Computed values

At the r²SCAN+rVV10 level, RuO4 adsorbed on the clean, buckled-dimer Ge(100)-p(2×2) surface (adsorbed as the whole molecule, 0.78 per square nanometre) shows a minimum O-Ge distance between adsorbate O and surface Ge of 1.82 Å and a largest adsorption-induced change in Ru-O bond length of 0.224 Å.